First-principles data

Within BEEF-vdW, a freestanding sheet of HfZrTa2Se8 (C2/m, no. 12) (1 ML) is found to have a calculated band gap E_g of 0.00 eV. A neutral iridium-on-ruthenium antisite (IrRu) in RuIr3 (Pm-3m, no. 221) (32 atoms per supercell) was studied in HISS, where its density of states within about 0.4 eV of the Fermi energy equals 0.621 states/eV per atom. Within DFT-PBEsol, phosphorus incorporated on the selenium sublattice (PSe) in MgAl2Se4 (I-42m, no. 121) (substitution level 1/20) is found to have a calculated largest energy gap near the Fermi level of 1.221 eV and a calculated HOMO-LUMO energy gap ΔE_HL of 0.482 eV. Within DFT-PBEsol, a neutral Mg vacancy in MgScTiS4 (Imma) (28-atom cell, from the pure elements) is found to have an energy of formation of 1.81 eV. Within r2SCAN+rVV10, Ti3Ni5 (P4/mmm, no. 123) is found to have a density of states within about 0.2 eV of the Fermi energy of 0.580 states/eV per atom. Cobalt incorporated on the nickel sublattice (CoNi) (8-fold site) in CaCu5-type YbNi5 (substitution level 1/30) was studied in SOGGA (remark: 4f moments left out), where its density of states within about 0.4 eV of the Fermi energy equals 1.438 states/eV per atom, its spin polarization ratio near the Fermi energy equals -38.88 %, its net μ_spin per cell equals 13.89 μB and its largest single-site spin moment (m_max) equals 1.607 μB. Within HSE06+D3, Al3InBr12 (C2, no. 5) is found to have a cell volume per atom of 29.4 Å³/atom. Within DFT-HSE06, a neutral rhodium vacancy (VRh) (11-fold site) in ZrRh3Ge2 (P6_3/mmc, no. 194) (36 atoms per supercell) is found to have a density of states within about 0.4 eV of the Fermi energy of 0.326 states/eV per atom. In substituting for Ca in CaCuO2 (P4/mmm) (1 in 8) was studied in r2SCAN+D4 (remark: doubtful: it includes the strain energy of another functional's geometry), where its substitutional energy equals 3.49 eV. A neutral selenium vacancy (VSe) (site 5 of 5) in NbW3S3Se5 (Cm, no. 8) (24 atoms per supercell) was studied in HSE06+D3(BJ), where its density of states within about 0.4 eV of the Fermi energy equals 0.119 states/eV per atom. Within DFT-HSE06, the (010) AgCdGaTe3 surface (Cm, no. 8) (8.9 Å thick film) is found to have a calculated minimum direct band gap of 2.112 eV. A neutral selenium self-interstitial (Se_i) in BaSc2Se4O12 (P-1, no. 2) (38-site supercell, all Δμ = 0 relative to the elemental phases) was studied in DFT-PBEsol, where its energy of formation equals 2.17 eV.